Computed values

## Sc$_2$BiS (R$\bar{3}$m), (11$\bar{2}$0) face, 3.8 Å thick
DFT-HSE06 results
remark: doubtful: it includes the strain energy of another functional's geometry
surface energy: 0.71 J/m2

## SnNb2O6 (C2/c), (001) surface, 8.3 Å film
DFT-r2SCAN results
surface energy: 0.78 J/m2

## W$_5$Mo$_3$ (R32), (10$\bar{1}$0) face, 4.1 Å thick
DFT-PBEsol results
surface energy: 3.53 J/m2

## ZrNiGe (P4/nmm), (100) surface, 13.3 Å film
PET-OMat-S (machine-learned potential) results
surface energy: 1.89 J/m2

## In$_6$PSb$_5$ (C2), (100) face, 20.4 Å thick
MS-PBEl results
remark: doubtful: it includes the strain energy of another functional's geometry
surface energy: 0.36 J/m2

## ZrTiGe (I4/mmm), (001) face, 14.8 Å thick
PET-OMat-S (machine-learned potential) results
surface energy: 1.41 J/m2

## Hf2ZnN (R-3m), (11-20) surface, 9.6 Å film
vdW-DF3-opt1 results
remark: doubtful: it includes the strain energy of another functional's geometry
surface energy: 2.23 J/m2

## KPtF$_6$ (R$\bar{3}$m), (11$\bar{2}$0) face, 11.4 Å thick
DFT-PBEsol results
surface energy: 0.08 J/m2

## VMn2Al5 (I4/mmm), (100) surface, 3.8 Å film
DFT-PBEsol results
remark: doubtful
surface energy: 2.02 J/m2

## TiCoAl4 (Amm2), (010) surface, 5.9 Å film
DFT-PBEsol results
surface energy: 1.77 J/m2

## BaCuAs (I4$_1$md), (100) face, 11.0 Å thick
DFT-PBEsol results
surface energy: 0.90 J/m2

## Ti3GaN (P4/mbm), (100) surface, 14.1 Å film
DFT-r2SCAN results
surface energy: 2.21 J/m2

## Rh$_2$Cu$_5$ (C2/c), (110) face, 8.3 Å thick
DFT-PBEsol results
surface energy: 2.18 J/m2

## MnPtCu$_2$ (I4/mmm), (100) face, 3.7 Å thick
PET-OMat-S (machine-learned potential) results
surface energy: 1.68 J/m2

## ZrTiAs$_2$ (P$\bar{3}$m1), (11$\bar{2}$0) face, 3.7 Å thick
DFT-r2SCAN results
remark: doubtful
surface energy: 1.05 J/m2

## K2Li2SnTe4 (Fmm2), (110) surface, 4.3 Å film
MACE-MPA-0+D3(BJ) (machine-learned potential) results
surface energy: 0.36 J/m2

## LiYCu$_2$P$_2$ (P$\bar{3}$m1), (10$\bar{1}$0) face, 13.6 Å thick
r²SCAN+rVV10 results
surface energy: 1.82 J/m2

## Cd$_4$ZnS$_4$Te (Imm2), (100) face, 8.3 Å thick
DFT (LDA) results
remark: doubtful: it includes the strain energy of another functional's geometry
surface energy: 0.45 J/m2

## Mg$_2$HgZn$_2$Te$_5$ (Imm2), (100) face, 8.9 Å thick
SOGGA results
remark: doubtful: it includes the strain energy of another functional's geometry
surface energy: 0.30 J/m2

## Ba$_2$CoB$_2$O$_6$ (C2/m), (100) face, 8.3 Å thick
r²SCAN+rVV10 results
remark: not the ground state; doubtful: it includes the strain energy of another functional's geometry
surface energy: 0.91 J/m2

## Ba$_2$AuP (R3m), (11$\bar{2}$0) face, 9.1 Å thick
SevenNet-0 (machine-learned potential) results
surface energy: 0.39 J/m2

## La4GaSb (C2/c), (100) surface, 12.3 Å film
DFT-HSE06 results
remark: doubtful: it includes the strain energy of another functional's geometry
surface energy: 1.02 J/m2

## Rb2RuCl5Br (I4mm), (100) surface, 14.1 Å film
WC results
remark: doubtful: it includes the strain energy of another functional's geometry
surface energy: 0.15 J/m2

## NbPd$_2$ (I4/mmm), (110) face, 7.1 Å thick
LDA (VWN) results
remark: doubtful: it includes the strain energy of another functional's geometry
surface energy: 2.05 J/m2

## NbSi (P2$_1$3), (001) face, 7.5 Å thick
optB88-vdW results
remark: doubtful: it includes the strain energy of another functional's geometry
surface energy: 2.06 J/m2

## NaLiZnSe2 (C2/m), (001) surface, 7.9 Å film
r²SCAN+D3(BJ)-ATM results
surface energy: 0.42 J/m2

## La2Fe2Al2C (C2/m), (010) surface, 10.5 Å film
DFT-r2SCAN results
surface energy: 1.67 J/m2

## LaSb$_2$ (P2$_1$/c), (010) face, 7.3 Å thick
DFT-PBEsol results
surface energy: 0.71 J/m2

## Hf3NbCN2 (I4mm), (100) surface, 11.2 Å film
r²SCAN+SOC results
remark: doubtful: it includes the strain energy of another functional's geometry
surface energy: 1.70 J/m2

## CaMg$_2$AsSb (P3m1), (11$\bar{2}$0) face, 13.5 Å thick
MS-PBEl results
remark: doubtful: it includes the strain energy of another functional's geometry
surface energy: 0.67 J/m2

## LaPd$_2$Sn$_2$ (C2/m), (100) face, 8.4 Å thick
DFT-HSE06 results
remark: doubtful: it includes the strain energy of another functional's geometry
surface energy: 1.11 J/m2

## V$_2$ZnN (P6$_3$/mmc), (10$\bar{1}$0) face, 5.0 Å thick
DFT-r2SCAN results
surface energy: 2.34 J/m2